First-principles data

compound	space group	case	theory	remark	result
ordered Sc3.5Ga1.5N	#65	point defect V_Ga (q = 0) (next to 2 Ga and 10 Sc), 24-atom host supercell	DFT (PBEsol)	-	mean density of states in a window of roughly ±0.4 eV centred on E_F 0.623 states/eV per atom
NbRu2Al	Fm-3m	Pd substituting for Al, 1 in 8	BEEF-vdW	-	mean density of states in a window of roughly ±0.4 eV centred on E_F 0.427 states/eV per atom
CaTa26C27	Fm-3m	-	hybrid DFT (HSE06)	-	mean density of states in a window of roughly ±0.4 eV centred on E_F 0.243 states/eV per atom
Ru2Ag3LiO6	#12	point defect Al_Ru, 1 out of 6	hybrid DFT (HSE06)	-	mean density of states in a window of roughly ±0.4 eV centred on E_F 0.080 states/eV per atom; DOS spin polarization near E_F -99.66 %; total spin magnetic moment of the cell 11 μB; largest atomic spin magnetic moment 1.549 μB
Pt2Si	P31m	Pb substituting for Si (9-fold site), 1 in 9	DFT (PBEsol)	-	mean density of states in a window of roughly ±0.4 eV centred on E_F 0.196 states/eV per atom
Nb3Mo3CN5	P3m1	P substituting for C, 1 in 4	DFT (PBEsol)	-	mean density of states in a window of roughly ±0.4 eV centred on E_F 0.440 states/eV per atom
Al7Mg2Ba3	#166	point defect Cd_Al (6-fold site), 1 out of 28	r2SCAN+SOC	-	mean density of states in a window of roughly ±0.4 eV centred on E_F 0.434 states/eV per atom
Ga4Ir2RuSr	#166	point defect Au_Ru, 1 out of 4	r2SCAN+rVV10	-	mean density of states in a window of roughly ±0.4 eV centred on E_F 0.346 states/eV per atom
Pt2Ge	#157	point defect Pb_Pt (11-fold site), 1 out of 18	optB88-vdW	-	mean density of states in a window of roughly ±0.4 eV centred on E_F 0.241 states/eV per atom
ordered AlAs0.5Sb0.5	#12	point defect Si_Sb, 1 out of 18	DFT (LDA)	-	mean density of states in a window of roughly ±0.4 eV centred on E_F 0.380 states/eV per atom
Sn8Co	#157	point defect V_Sn (q = 0) (next to 1 Co and 8 Sn), 27-atom host supercell	DFT (r2SCAN)	-	mean density of states in a window of roughly ±0.4 eV centred on E_F 0.536 states/eV per atom
AlTi3C2	#194	-	r2SCAN+SOC	-	mean density of states in a window of roughly ±0.4 eV centred on E_F 0.297 states/eV per atom
A15 Ta3Au	Pm-3n	-	SG4	-	mean density of states in a window of roughly ±0.4 eV centred on E_F 1.107 states/eV per atom
ZrCo4Cu	F-43m	Cd substituting for Cu, 1 in 4	optB86b-vdW	-	mean density of states in a window of roughly ±0.4 eV centred on E_F 1.243 states/eV per atom; DOS spin polarization near E_F -55.51 %; total spin magnetic moment of the cell 16.43 μB; largest atomic spin magnetic moment 1.170 μB
Al2Co3Nb	#123	point defect Cd_Al, 1 out of 8	r2SCAN+rVV10	-	mean density of states in a window of roughly ±0.4 eV centred on E_F 0.601 states/eV per atom
CuTbAs2	#129	-	DFT (r2SCAN)	-	mean density of states in a window of roughly ±0.4 eV centred on E_F 0.812 states/eV per atom; DOS spin polarization near E_F -72.29 %; largest atomic spin magnetic moment 5.999 μB
Nb2CSi	#194	point defect Hf_Nb, 1 out of 16	MGGAC	-	mean density of states in a window of roughly ±0.4 eV centred on E_F 0.357 states/eV per atom
Zr2Hf3C2N3	#12	point defect Ti_Zr, 1 out of 6	DFT (r2SCAN)	-	mean density of states in a window of roughly ±0.4 eV centred on E_F 0.226 states/eV per atom
Ti6Co7Al16	Fm-3m	-	HLE17	-	mean density of states in a window of roughly ±0.4 eV centred on E_F 0.739 states/eV per atom
CoRh7	#225	point defect Co_Rh (q = 0) (next to 2 Co and 10 Rh), 32-atom host supercell	DFT (r2SCAN)	not the ground state	mean density of states in a window of roughly ±0.4 eV centred on E_F 1.150 states/eV per atom; DOS spin polarization near E_F -9.04 %; largest atomic spin magnetic moment 2.338 μB
IrWZrHf	#216	-	DFT (r2SCAN)	-	mean density of states in a window of roughly ±0.4 eV centred on E_F 0.799 states/eV per atom
(010) IrB surface	#62	thickness t = 5.7 Å	HSEsol	-	mean density of states in a window of roughly ±0.4 eV centred on E_F 0.189 states/eV per atom
PtTi2SiGe	#26	-	r2SCAN+SOC	-	mean density of states in a window of roughly ±0.4 eV centred on E_F 0.603 states/eV per atom; ΔE_mix vs. P4/mbm Ti2PtSi2 and P4/mbm Ti2PtGe2 -0.864 meV/atom
Al6Cu3Sr2	#157	point defect Al_Cu (q = 0), 33-atom host supercell	r2SCAN+rVV10	-	mean density of states in a window of roughly ±0.4 eV centred on E_F 0.398 states/eV per atom
ZnAg3Sr2	#69	-	DFT (PBEsol)	-	mean density of states in a window of roughly ±0.4 eV centred on E_F 0.508 states/eV per atom
ZrCo3Si2	C2/m	neutral H interstitial, 36-atom cell	r2SCAN+rVV10	-	mean density of states in a window of roughly ±0.4 eV centred on E_F 0.589 states/eV per atom
RhIr3Ca2	#166	-	DFT (LDA)	-	mean density of states in a window of roughly ±0.4 eV centred on E_F 1.014 states/eV per atom
AgIrRu6	#123	point defect Pt_Ag, 1 out of 4	hybrid DFT (HSE06)	-	mean density of states in a window of roughly ±0.4 eV centred on E_F 0.836 states/eV per atom
W2B	#140	point defect Zr_W, 1 out of 16	hybrid DFT (HSE06)	-	mean density of states in a window of roughly ±0.4 eV centred on E_F 0.396 states/eV per atom
GeS	#38	point defect Sn_Ge (4-fold site), 1 out of 12	v2-sregTM	-	mean density of states in a window of roughly ±0.4 eV centred on E_F 0.072 states/eV per atom
Cu3Au-type Cu3Pt	-	point defect Mg_Pt, 1 out of 8	HISS	-	mean density of states in a window of roughly ±0.4 eV centred on E_F 0.178 states/eV per atom
Ag4Sc3Ge2	#157	point defect V_Ge (q = 0), 27-atom host supercell	HSEsol	-	mean density of states in a window of roughly ±0.4 eV centred on E_F 0.388 states/eV per atom